Computed values

* orthorhombic Cl [#64], external pressure of 6 GPa: rev-vdW-DF2 lowest zone-centre optic mode frequency (negative when imaginary) 64.96 cm-1
* triclinic Ga2Si4O11 [#2]: MACE-MPA-0+D3(BJ) (machine-learned potential) lowest zone-centre optic mode frequency (negative when imaginary) -155.0 cm-1
* Ag4In3Sn2Sb [P3m1]: SevenNet-l3i5 (machine-learned potential) lowest zone-centre optic mode frequency (negative when imaginary) 28.20 cm-1
* tetragonal intermetallic ZrCu6Al [#123]: MACE-MPA-0 (machine-learned potential) lowest zone-centre optic mode frequency (negative when imaginary) 67.74 cm-1
* Ir4Zn3Si [I4/mmm]: PET-MAD-S 1.6 (machine-learned potential) lowest zone-centre optic mode frequency (negative when imaginary) 84.50 cm-1
* cubic Rb3NbTe4 (rubidium niobium telluride) [#217]: PBEsol lowest zone-centre optic mode frequency (negative when imaginary) 37.40 cm-1, signed birefringence (n_ε − n_ω) 0.000
* Sc3SnP2 [P63/mmc]: HSE06 lowest zone-centre optic mode frequency (negative when imaginary) 56.15 cm-1
* hexagonal Lu3O8 (lutetium oxide) [#189]: LDA+U lowest zone-centre optic mode frequency (negative when imaginary) -380.9 cm-1
* O3-NaCoO2 [R-3m], -1% uniaxial strain along [1-100]: PBEsol lowest zone-centre optic mode frequency (negative when imaginary) 199.1 cm-1
* tetragonal intermetallic FeNi6Zn [#123]: MACE-MPA-0 (machine-learned potential) lowest zone-centre optic mode frequency (negative when imaginary) 139.6 cm-1
* triclinic C14H22Cl2Cu2N4O2 [#2], external pressure of 6 GPa: r²SCAN+D3(BJ) lowest zone-centre optic mode frequency (negative when imaginary) 42.86 cm-1
* trigonal NaTlHg2Sb2 (sodium thallium mercury antimonide) [#164]: vdW-DF2 lowest zone-centre optic mode frequency (negative when imaginary) 15.55 cm-1
* monoclinic Pb2P2O7 [#12]: PBEsol lowest zone-centre optic mode frequency (negative when imaginary) 31.10 cm-1, lowest photon energy hν with α ≥ 10 μm⁻¹ 4.176 eV, reflectivity at 589 nm 11.95 %, index of refraction at 589 nm 2.057, Im(ñ) at 589 nm 0.000, index of refraction at 193 nm 2.091
* rhombohedral SrRhBr6 (strontium rhodium bromide) [#166]: SevenNet-0 (machine-learned potential) lowest zone-centre optic mode frequency (negative when imaginary) 16.56 cm-1
* tetragonal intermetallic TiAu2Al [#123]: HSE06 lowest zone-centre optic mode frequency (negative when imaginary) 60.58 cm-1
* tetragonal intermetallic YZnPb2 [#129]: PET-OMAD-S (machine-learned potential) lowest zone-centre optic mode frequency (negative when imaginary) 35.38 cm-1